## NaCl-type barium monosulfide
r2SCAN-L results
calculated minimum direct band gap: 2.54 eV
measured: smallest direct gap 3.94 eV (NaCl structure, 2 K, at X)